According to DD-RSH-CAM, rhombohedral sodium gallate (NaGaO₂) (space group No. 166) has a theoretical E_gap of 6.93 eV. According to DFT (r2SCAN), tetragonal beryllium gallium aluminum selenide BeGaAlSe₄ (space group No. 82) (-1.6% biaxial strain in the (001) plane) has a theoretical direct band gap of 2.464 eV. At the Tersoff (force field) level, GeSi5 (space group I-4m2) (-3% uniaxial strain along [110]) shows an average volume per atom of 20.2 Å^3/atom. According to DFT (PBEsol), hexagonal intermetallic Ta₄Cr₃ (space group No. 191) (+3.6% uniaxial strain along [0001]) has a lowest zone-center optical phonon frequency (negative if imaginary) of 103.8 cm⁻¹. According to MACE-MPA-0 (machine-learned potential), rhombohedral yttrium scandium indium nitride YScIn₂N₄ (space group No. 166) has a formation energy per atom of -0.75 eV/atom. At the DFT (PBEsol) level, TiAl (space group Pnma) shows a bulk modulus K of 121 GPa. In the lab, TiAl (γ, P4/mmm) shows a bulk modulus of 111 GPa. According to hybrid DFT (HSE06), orthorhombic cesium potassium silver fluoride CsKAgF₅ (space group No. 47) (remark: doubtful: it relaxed to a cell whose proportions differ from the given one's by over 8%) has a formation energy per atom of -1.96 eV/atom. According to PET-OMAD-S (machine-learned potential), tetragonal GeSi₄ (space group No. 119) (at 0.5 GPa) has an average volume per atom of 20.4 Å^3/atom.